1. Na6WP4 (P63mc): DFT (r2SCAN) ε(0) 10
2. CdO (R3m): DFT (r2SCAN) centroid of the Cd-projected phonon DOS 119 cm-1, centroid of the O-projected phonon DOS 389 cm-1
3. triclinic Fe$_9$O$_{10}$ (#2): r2SCAN+U (remark: without LO-TO splitting) highest Γ-point phonon frequency 547 cm-1
4. triclinic F$_6$InPt (#2), T = 300 K: DFT (r2SCAN) size of cubic forces relative to harmonic forces in per cent for classical thermal motion 21, four-phonon share of heat-carrying phonon scattering in per cent 15, percent of lattice heat conduction due to interband phonon tunneling 6